Calculated properties

Formula, Symmetry, System, Functional, Result
CuAlTe₂, I-42d, -, r²SCAN, hydrostatic piezoelectric coefficient 0.0 pC/N; largest piezoelectric shear coefficient 1.3 pC/N; largest coupling of a shear thickness vibration 0.1 %; sensing figure of a clamped film 0.5 GV/m
Mg3CdO4, Pmn21, "temperature: 300, mass of: Cd, mass: 24.3", "Boltzmann equation in r²SCAN+rVV10, with Cd's mass set to 24.3", "share of the lattice thermal conductivity that is tunnelling between modes at 300 K by the Boltzmann equation in r2SCAN, with one element's mass changed 1.26 %; share of the heat-carrying phonons' scattering that is by four-phonon collisions at 300 K by the Boltzmann equation in r2SCAN, with one element's mass changed 6.7 %; free path beyond which half of the heat is carried at 300 K by the Boltzmann equation in r2SCAN, with one element's mass changed 55.1 nm; lattice thermal conductivity along a at 300 K by the Boltzmann equation in r2SCAN, with one element's mass changed 35.92 W/(m K); lattice thermal conductivity along b at 300 K by the Boltzmann equation in r2SCAN, with one element's mass changed 34.40 W/(m K); lattice thermal conductivity along c at 300 K by the Boltzmann equation in r2SCAN, with one element's mass changed 45.85 W/(m K)"
(211) rock salt PbPo surface, -, -, r²SCAN+rVV10, surface energy 0.45 J/m2
Ca₂GeO₄, P-3m1, temperature: 900, HSE, lattice thermal conductivity in its best direction at 900 K by the Boltzmann equation in HSE06 2.39 W/(m K); mean lattice thermal conductivity with one isotope of each element at 900 K by the Boltzmann equation in HSE06 1.65 W/(m K); share of the heat-carrying phonons' scattering that is by four-phonon collisions at 900 K by the Boltzmann equation in HSE06 22.1 %; free path beyond which half of the heat is carried at 900 K by the Boltzmann equation in HSE06 3.4 nm; lattice thermal conductivity along a at 900 K by the Boltzmann equation in HSE06 1.27 W/(m K); lattice thermal conductivity along b at 900 K by the Boltzmann equation in HSE06 1.27 W/(m K)
type-I clathrate K₄Si₂₃, -, -, r²SCAN, net magnetic moment 0.00 μB/atom
Zr2(PO4)2(SO4), Pc, -, the Bethe-Salpeter equation (on r²SCAN's bands), binding energy of the lowest singlet exciton by the Bethe-Salpeter equation 1.678 eV; height of the lowest singlet exciton above the lowest triplet 47.4 meV; best-polarised oscillator strength of the first bright exciton 0.4 per nm³; total oscillator strength of the first bright exciton 0.13 per nm³; separation of the lowest singlet from the first that isn't dark 97 meV; height of the first bright exciton above the lowest singlet 451 meV
Y₆As₅, C2/m, -, GGA-PBEsol, density 5.41 g/cm³; energy above competing phases 12 meV/atom; states at Fermi level 0.26 per eV per atom
ZrS, P4/nmm, -, r²SCAN, root-mean-square Fermi velocity 6.12 10⁵ m/s; plasma frequency along a 6.95 eV; plasma frequency along b 6.95 eV; plasma frequency along c 2.68 eV
(01-1) Sr₄ZrN₄ surface, P-1, -, r²SCAN, surface energy 0.89 J/m2
ZnTi₄N₃, P6₃/mmc, -, G0W0 from r²SCAN, lifetime of electrons at 2 eV by G0W0 4.1 fs; inelastic mean free path of electrons at 2 eV by G0W0 0.8 nm; inelastic mean free path of electrons at 5 eV by G0W0 0.2 nm; lifetime of holes at 2 eV by G0W0 3.3 fs; inelastic mean free path of holes at 2 eV by G0W0 1.3 nm
LaCdTl, P6₃/mmc, -, r²SCAN, largest atomic moment 0.14 μB; magnetisation 0.04 T; size of the spin polarisation at Fermi level 22 %; lead of parallel spins over the best other order 13 meV per magnetic atom
Sr₂ZnAsN, P2₁/m, temperature: 300, r²SCAN, lattice thermal conductivity along c at 300 K by the Boltzmann equation in r2SCAN 2.62 W/(m K)